Simulation summary

## SiO$_{2}$/Si(001) (model 2), model's only Si atom bonded to two O, one H and one Si in the Si in a stack
PBEsol on HSE06 geometries results
remark: atoms' shifts narrowly missed their lab check; one small model of the interface; the frozen core made Si's shifts 12% too large in test molecules
initial-state Si 2p binding-energy shift (relative to the mean line inside the Si): 1.00 eV

## Si2N2O on Si(001), model's only Si atom bonded to three O and one N in the amorphous Si2N2O in a stack
PBEsol on HSE06 geometries results
remark: atoms' shifts narrowly missed their lab check; one small model of the interface; the frozen core made Si's shifts 12% too large in test molecules; includes this model's interface dipole
initial-state Si 2p binding-energy shift (relative to the mean line inside the Si): 1.16 eV